the reaction (CH3)3CNH2* → (CH3)3CNH* + H* on Mo(110) precovered with 2.3 (EtCp) per nm², 1.75 nm² cell; rev-vdW-DF2 (remark: this method missed its lab check on clean surfaces' barriers; the clean surface's cell may differ in width); energy of the transition state less that on the clean surface, both relative to the gas: 0.66 eV
decomposition of SiH3Cl* to SiH3* + Cl* over silicon-terminated Mo3Si(110) with preadsorbed bromine (7.4 atoms/nm²), 1.35 nm² surface supercell; rev-vdW-DF2 (remark: this method missed its lab check on clean surfaces' barriers; the layer rearranges into a higher form than its reference, and a lower one may exist; it binds differently on the clean surface); energy of the transition state less that on the clean surface, both relative to the gas: 2.32 eV
N2H4* → NH2NH* + H* step on the (10-15) facet of Ru precovered with 1.2 DMBD per nm², 1.69 nm² cell, dmbd: 2,3-dimethylbutadiene; optB88-vdW//rev-vdW-DF2 (remark: the same calculation in rev-vdW-DF2 missed its lab check on clean surfaces' barriers; the clean surface's cell may differ in width); energy of the transition state less that on the clean surface, both relative to the gas: 0.10 eV
the reaction AlH(CH3)2* → AlH(CH3)* + CH3* on Al-terminated Al3Ta(110) precovered with 3.6 N(CH3)2 per nm², 1.4 nm² cell; RPBE//rev-vdW-DF2 (remark: the layer rearranges into a higher form than its reference, and a lower one may exist; only an estimate, as no saddle converged); energy of the transition state less that on the clean surface, both relative to the gas: 0.89 eV
loss of H from Rh(acac)(CO)2* to give Rh(CH3C(O)CHC(CH2)O)(CO)2* and H* on Rh(111) precovered by Zn at 15.9 per nm², 1.57 nm² cell, acac: acetylacetonate; RPBE//rev-vdW-DF2 (remark: it binds differently on the clean surface); energy of the transition state less that on the clean surface, both relative to the gas: 2.75 eV
the reaction Ru(Me-amd)2(CO)2* → Ru(Me-amd)(CO)2* + Me-amd* on Al-terminated RuAl(100) precovered with 4.3 C2H5 per nm², 1.61 nm² cell, Me-amd: N,N'-dimethylacetamidinate; rev-vdW-DF2 (remark: this method missed its lab check on clean surfaces' barriers; the barrier may be too high, as the path starts above the reactants' lowest state; only an estimate, as no saddle converged; it binds differently on the clean surface; the clean surface's value is doubtful); energy of the transition state less that on the clean surface, both relative to the gas: 2.05 eV
the reaction SiH3Cl* → SiH2Cl* + H* on Co/Si-terminated CoSi(100) precovered with 3.4 CO per nm², 1.17 nm² cell; optB88-vdW//rev-vdW-DF2 (remark: the same calculation in rev-vdW-DF2 missed its lab check on clean surfaces' barriers; the clean surface's value is doubtful); energy of the transition state less that on the clean surface, both relative to the gas: -0.14 eV
surface Al(C2H5)3 splitting into Al(C2H5)2 and C2H5, all adsorbed, on Al/Rh-terminated RhAl(110) precovered with 5.9 Cl per nm², 1.01 nm² surface supercell; r2SCAN+rVV10//rev-vdW-DF2 (remark: the same calculation in rev-vdW-DF2 missed its lab check on clean surfaces' barriers; the saddle has no imaginary mode on a rigid slab; the layer rearranges into a higher form than its reference, and a lower one may exist; it binds differently on the clean surface); energy of the transition state less that on the clean surface, both relative to the gas: 1.09 eV
reaction SiH2Cl2* → SiHCl2* + H* on Si-terminated CoSi2(111) precovered with 1.3 iPr-amd per nm², 1.49 nm² cell, iPr-amd: N,N'-diisopropylacetamidinate; r2SCAN+rVV10//rev-vdW-DF2 (remark: the same calculation in rev-vdW-DF2 missed its lab check on clean surfaces' barriers; the clean surface's cell may differ in width; the clean surface's value is doubtful; it binds differently on the clean surface); energy of the transition state less that on the clean surface, both relative to the gas: 0.44 eV
reaction TiCpCl3* → Ti(cyclo[CCHCHCHCH])Cl3* + H* on Al-terminated Al3Ti(110) precovered with 2.9 CH3CH(CH2)CH3 per nm², 1.4 nm² surface supercell; optB88-vdW//rev-vdW-DF2 (remark: the same calculation in rev-vdW-DF2 missed its lab check on clean surfaces' barriers; the layer rearranges into a higher form than its reference, and a lower one may exist; the search may have missed a lower arrangement of the layer); energy of the transition state less that on the clean surface, both relative to the gas: 0.05 eV
SiH3N(CH3)2* → SiH2N(CH3)2* + H* on Ni/Si-terminated NiSi(111) with 1.9 (Cp) per nm² already adsorbed, 1.54 nm² surface supercell; r2SCAN+rVV10//rev-vdW-DF2 (remark: the same calculation in rev-vdW-DF2 missed its lab check on clean surfaces' barriers; the saddle has no imaginary mode on a rigid slab; the saddle is mainly another motion than the bond's breaking; the clean surface's cell may differ in width; the clean surface's value is doubtful); energy of the transition state less that on the clean surface, both relative to the gas: 0.56 eV
reaction AlH3(N(CH3)3)* → AlH2(N(CH3)3)* + H* on Al/Ni-terminated NiAl(110) precovered with 3.0 Me-amd per nm², 1.64 nm² cell, Me-amd: N,N'-dimethylacetamidinate; optB88-vdW//rev-vdW-DF2 (remark: the same calculation in rev-vdW-DF2 missed its lab check on clean surfaces' barriers; getting through the layer probably has a higher barrier; it binds differently on the clean surface; the clean surface's cell may differ in width); energy of the transition state less that on the clean surface, both relative to the gas: 1.54 eV